Simulation summary

Ba3Al2ZrO8 (barium aluminum zirconium oxide) (Cm) by PBE+U → CBM effective mass 0.56 m_0
Pb2AlBiO6 (lead aluminum bismuth oxide) (Fm-3m) by r²SCAN → CBM effective mass 0.24 m_0